| Compound | Functional | Remark | Result |
|---|---|---|---|
| Ga$_{0.3125}$Al$_{0.6875}$Sb/GaSb$_{0.9375}$As$_{0.0625}$ heterojunction (substrate: GaSb(001)) | HSE06+SOC | - | conduction band offset (GaSb0.9375As0.0625 relative to Ga0.3125Al0.6875Sb) -0.548 eV; valence band offset (Ga0.3125Al0.6875Sb relative to GaSb0.9375As0.0625) -0.288 eV; computed E$_{g}$(Ga0.3125Al0.6875Sb) 1.335 eV; computed E$_{g}$(GaSb0.9375As0.0625) 0.500 eV |
| I-42d MgSiAs2(101) on I-42d AgGaSe2(101), fit 3 | HSE | this method missed its lab check | valence band offset (MgSiAs$_{2}$ relative to AgGaSe$_{2}$) -0.17 eV; conduction band offset (MgSiAs$_{2}$ relative to AgGaSe$_{2}$) 0.19 eV |
| ZrSi$_{2}$–CdS(000-1) interface | r²SCAN | - | areal energy density of the interface -1.18 J/m2 |
| CuPd(110) on top of YVO$_{4}$(110) | r²SCAN+rVV10 | this method failed a lab check: a work of adhesion's change between two substrates | work of separation W$_{sep}$ 0.83 J/m2; work of adhesion (capped at twice the metal surface energy) 0.83 J/m2; Young–Dupré contact angle 125 deg |
| crystalline Nb3MoC4 on amorphous HfO2 with 4.5 O/nm² between them | r²SCAN | a learned potential made the glass; this method failed its lab check | effective workfunction Φ$_{eff}$ 4.137 eV |
| P4/mbm V3B2(110) on P42/nmc HfO2(100) | r²SCAN+rVV10 | this method failed a lab check: work of separation | work of separation W$_{sep}$ 2.24 J/m2 |
| InBi–Ge(111) interface | r²SCAN | - | areal energy density of the interface 0.44 J/m2 |
| amorphous SiO2/largely crystalline HfO2 with an oxide layer of 75% La and 25% P | r²SCAN | a learned potential made the glass | threshold-voltage change (ΔV$_{TH}$) -0.515 V; added thickness 3.163 Å; excess energy per cation over the crystalline oxide -0.787 eV |